Within r²SCAN, InP (F-43m) with F on 3.12% of the P sites (6.1×10²⁰ cm⁻³) (periodic array of neutral dopants, at the undoped r2SCAN+rVV10 lattice, second-lowest competing form, site symmetry 3m) (remark: not checked against measurements) is found to have an energy relative to the preferred form with site symmetry mm2 of 0.33 eV, a mean nearest-neighbor distance of F of 2.547 Å, a shortest nearest-neighbor distance of F of 2.347 Å, a longest nearest-neighbor distance of F of 3.148 Å and a displacement of F from the lattice site of 1.06 Å. Within r²SCAN, Si3Ge (P-4m2) with Mn on 2.08% of the Si sites (7.5×10²⁰ cm⁻³) (ordered alloy, periodic array of neutral dopants, site beside 2 Si and 2 Ge, at the undoped r2SCAN lattice, a competing form, moved to the site beside 4 Si, site symmetry -42m) (remark: not checked against measurements) is found to have an energy relative to the preferred form with site symmetry mm2 of 0.18 eV, a mean nearest-neighbor distance of Mn of 2.410 Å, a displacement of Mn from the lattice site of 0.00 Å and a magnetic moment per dopant of 3 μB. Si3Ge (P-4m2) with Bi on 0.521% of the Si sites (1.9×10²⁰ cm⁻³) (ordered alloy, periodic array of neutral dopants, site beside 2 Si and 2 Ge, at the undoped r2SCAN lattice, a competing form, moved to the site beside 4 Si, site symmetry -42m) was studied in r²SCAN (remark: not checked against measurements), where its energy relative to the preferred form with site symmetry mm2 equals 0.13 eV, its mean nearest-neighbor distance of Bi equals 2.631 Å and its displacement of Bi from the lattice site equals 0.00 Å.